Calculated properties

When MgCa2S3 (space group P-3m1, No. 164) is calculated with r2SCAN+rVV10, the magnetic moment is 0.00 Bohr magnetons per atom.

When UO2Cl2·H2O (space group P2_1/m, No. 11) is calculated with r2SCAN+rVV10, the V/N is 16.8 Å³ per atom.

When double perovskite InCuCs2Br6 is calculated with PBE0, the calculated energy band gap is 1.40 eV.

We ran DFT-r2SCAN on SnZr2SrS6 (space group Pmc2_1, No. 26) and found that its calculated density is 4.04 g/cm3, its energy above the lowest-energy combination of other phases is 13 meV atom⁻¹ and its cohesive energy Ec is 5.09 eV/atom.